Computed values

## CaAu₅Si₂ (Immm), -1% [010] uniaxial strain
HSE06 results
V/N: 19 Å³ per atom

## VAu (P4/mmm), -3% [001] uniaxial strain
OFR2 results
density of electronic states g(E) within roughly 0.2 eV on either side of the Fermi level: 1.293 states/eV per atom
Fermi velocity averaged over the Fermi surface: 3.300 10⁵ m/s
E_strain: 3.645 meV per atom
longitudinal stress in uniaxial tension (+) or compression (−): -2.044 GPa

## Ba₂SrSn₂O₇ (I4/mmm), P = 15 GPa
HSE06 results
computed VBM–CBM gap: 4.8 eV

## Sr2Pb4O4BrCl3 (P1), -2% biaxial strain in the (001) plane
r2SCAN+rVV10 results
lattice constant a: 6.807 angstrom
b lattice parameter: 6.874 angstrom
length of lattice vector c: 7.883 angstrom
volumetric mass density: 6.301 g/cm^3
average nearest-neighbor distance: 2.467 angstrom
shortest bond length from Cl to its first coordination sphere: 2.850 angstrom

## half-Heusler ZrPtPb
LDA results
softest optical mode frequency at q = 0 (negative if unstable): 146.2 1/cm

## C₂H₁₂Ga₂N₂ (P2₁/c), P = 2 GPa
DSH results
computed VBM–CBM gap: 7.4 eV

## RbYbSe₂ (P6₃/mmc)
HSE06 results
V/N: 30 Å³ per atom

## InNiGaF₆ (P312)
LDA+U results
harmonic average of the effective mass of holes over crystal directions: 1.385 mₑ
maximum spin magnetic moment on a single atom: 1.839 μB